DFT results

r2SCAN+U run on brownmillerite Ca2Cr2O5 finished: B/G = 2.12, speed of longitudinal sound waves = 7.57 km s⁻¹, transverse speed of sound = 4.08 km s⁻¹, mean sound velocity vm = 4.55 km s⁻¹, TD = 588 K, minimum phonon thermal conductivity = 1.6 W/(m K)
r2SCAN run on orthorhombic MgAg5 [Amm2, No. 38] finished: DOS at the Fermi level = 0.28 per eV per atom
r2SCAN run on Mg2NiSi2 [C2/m] finished: average QTAIM atomic volume of Mg = 6.1 Å^3, average QTAIM atomic volume of Ni = 17.8 Å^3, average QTAIM atomic volume of Si = 24.4 Å^3
r2SCAN run on monoclinic Sc6Sb3As2Se [C2/m, No. 12] (remark: metallic, and in good metals electrons carry most of the heat) finished: B/G = 1.58, speed of longitudinal sound waves = 5.29 km s⁻¹, transverse speed of sound = 3.10 km s⁻¹, mean sound velocity vm = 3.44 km s⁻¹, TD = 361 K, minimum phonon thermal conductivity = 0.79 W/(m K)